With r2SCAN, we obtain for a Ga atom (bonded to 4 O; 3.40 Å from the defect) at an O vacancy holding two H (charge 0; as two H on metals; the missing O was bonded to 2 In, 1 Ga and 1 Zn; nearest metals In at 2.1 Å, Zn at 2.2 Å, Ga at 2.3 Å, In at 2.6 Å and Zn at 3.0 Å) in InGaZnO₄ in the amorphous state (remark: such values missed their lab check; a learned potential made the glass; the sign means little, as η is near 1) a C_Q(⁷¹Ga) of 21.8 MHz and an EFG asymmetry parameter η of 0.96.